Simulation summary

With r²SCAN+rVV10 with HSE06 band edges, we obtain for P63/mmc Nb2AlC (0001) on a P6322 CaTa4O11 (10-12) substrate (remark: this method failed a lab check: a barrier's change between two metals on one substrate) an n-SBH of 0.989 eV and a p-SBH of 3.96 eV.

With r²SCAN+rVV10, we obtain for the P4/mmm MnIr (110)/Im-3m niobium (100) interface an ideal work of separation of 4.66 J/m², a minimum interfacial distance of 2.39 angstrom and a CPD of 1.23 eV.

With r²SCAN+rVV10 with HSE06 band edges, we obtain for I-4 CZTS (100) covered by Pm-3m lanthanum aluminate (110), coincidence cell 2 a valence-band offset (film minus the substrate) of -2.02 eV and a conduction-band offset (film minus the substrate) of 1.51 eV.

With r²SCAN+rVV10, we obtain for the Fm-3m aluminum (100)/Pnma calcium orthogermanate (100) interface a minimum interfacial distance of 1.83 angstrom and an interface dipole of 3.23 eV.

Calculations on Y on InAlAs2(001) with r²SCAN with HSE06 band edges (remark: this method failed a lab check: a barrier's change between two contacts on one III–V crystal; this method failed a lab check: a barrier's change between two nitrides or other such compounds on Si or Ge) yield an n-SBH of 0.345 eV and a p-SBH of 1.01 eV.

With dielectric-dependent PBE0, we obtain for TaO2.14N0.24/gallium nitride (remark: a learned potential made the glass) a calculated insulator band gap of 4.78 eV.

With r²SCAN+rVV10 with HSE06 band edges, we obtain for P-6m2 NbN(10-11) on Pm-3m Ca3BiN(110) (remark: this method failed a lab check: a barrier's change between two metals on one substrate) an n-SBH of -0.145 eV.

With r²SCAN+rVV10, we obtain for the Pm-3m lanthanum hexaboride (111)/R-3c tellurium trioxide (10-11) interface a minimum interfacial distance of 1.45 angstrom and an interface dipole of -3.54 eV.